DFT results

CdTe [No. 181] / vdW-DF2 / G_VRH: 13.09 GPa / Hill-averaged Young's modulus: 34.49 GPa / elastic stiffness c11: 46.96 GPa / elastic stiffness c12: 19.59 GPa / elastic stiffness c13: 24.85 GPa / elastic stiffness c33: 52.84 GPa [observed: CdTe (F-43m): shear modulus = 14.2 GPa, Young's modulus = 36.5 GPa (polycrystal, 298 K, hot-pressed Irtran)]